When Rb3K2HgSb2 (R-3m) is calculated with PET-OMAD-S (machine-learned potential), the C44 is 4.20 GPa, the Hill-averaged Poisson ratio is 0.275, the longitudinal sound speed in the polycrystalline material is 2.304 km s⁻¹, the transverse wave speed cT in a polycrystalline solid is 1.283 km s⁻¹ and the ΘD (elastic) is 124.6 K.
We ran EAM (force field) on Ta2Ni2Au (P4/mbm) and found that its C44 is 97.61 GPa, its Hill-averaged Poisson ratio is 0.355, its longitudinal sound speed in the polycrystalline material is 4.537 km s⁻¹, its transverse wave speed cT in a polycrystalline solid is 2.149 km s⁻¹ and its ΘD (elastic) is 292.1 K.
When Al3NiAg2 (P3m1, No. 156) is calculated with EAM (force field) (remark: doubtful: it relaxed to a cell whose proportions differ from the given one's by over 8%), the C44 is 22.64 GPa, the Hill-averaged Poisson ratio is 0.363, the longitudinal sound speed in the polycrystalline material is 4.852 km s⁻¹, the transverse wave speed cT in a polycrystalline solid is 2.247 km s⁻¹ and the ΘD (elastic) is 299.1 K.
We ran DFT-PBEsol on NiMgAs (F-43m) and found that its C44 is 42.18 GPa, its Hill-averaged Poisson ratio is 0.319, its longitudinal sound speed in the polycrystalline material is 5.324 km s⁻¹, its transverse wave speed cT in a polycrystalline solid is 2.743 km s⁻¹ and its ΘD (elastic) is 365.8 K.
When Rb3TeO3F3 (R3, No. 146) is calculated with SevenNet-l3i5 (machine-learned potential), the C44 is 15.77 GPa, the Hill-averaged Poisson ratio is 0.328, the longitudinal sound speed in the polycrystalline material is 3.348 km s⁻¹, the transverse wave speed cT in a polycrystalline solid is 1.696 km s⁻¹ and the ΘD (elastic) is 208.4 K.
When CoLiCs2F6 (P-3m1, No. 164) is calculated with SevenNet-l3i5 (machine-learned potential), the C44 is 3.79 GPa, the Hill-averaged Poisson ratio is 0.332, the longitudinal sound speed in the polycrystalline material is 2.894 km s⁻¹, the transverse wave speed cT in a polycrystalline solid is 1.452 km s⁻¹ and the ΘD (elastic) is 186.2 K.
We ran MACE-MPA-0 (machine-learned potential) on ordered Sn0.5Si6.5Pb (P-42m, No. 111) (lattice fixed to that of SnGe2Si13) and found that its C44 is 32.76 GPa, its Hill-averaged Poisson ratio is 0.388, its longitudinal sound speed in the polycrystalline material is 5.753 km s⁻¹, its transverse wave speed cT in a polycrystalline solid is 2.466 km s⁻¹ and its ΘD (elastic) is 297.7 K.
We ran PET-OMat-S (machine-learned potential) on GaNi4Sc5 (P4/mmm, No. 123) and found that its C44 is 50.41 GPa, its Hill-averaged Poisson ratio is 0.311, its longitudinal sound speed in the polycrystalline material is 5.405 km s⁻¹, its transverse wave speed cT in a polycrystalline solid is 2.833 km s⁻¹ and its ΘD (elastic) is 370.6 K.
We ran SevenNet-l3i5 (machine-learned potential) on V2ScB6 (P6/mmm, No. 191) and found that its C44 is 150.2 GPa, its Hill-averaged Poisson ratio is 0.245, its longitudinal sound speed in the polycrystalline material is 10.04 km s⁻¹, its transverse wave speed cT in a polycrystalline solid is 5.839 km s⁻¹ and its ΘD (elastic) is 947.4 K.
When YSe (Fm-3m) (on the lattice of YS) is calculated with DFT-PBEsol, the C44 is 15.50 GPa and the Hill-averaged Poisson ratio is 0.343.
We ran PET-OMat-S (machine-learned potential) on PrAuAl3 (I4mm) and found that its C44 is 52.38 GPa, its Hill-averaged Poisson ratio is 0.282, its longitudinal sound speed in the polycrystalline material is 4.631 km s⁻¹, its transverse wave speed cT in a polycrystalline solid is 2.552 km s⁻¹ and its ΘD (elastic) is 308.6 K.
We ran PET-MAD-S 1.6 (machine-learned potential) on Ra4SrTe5 (R-3m) and found that its C44 is 20.30 GPa, its Hill-averaged Poisson ratio is 0.273, its longitudinal sound speed in the polycrystalline material is 2.745 km s⁻¹, its transverse wave speed cT in a polycrystalline solid is 1.534 km s⁻¹ and its ΘD (elastic) is 142.2 K.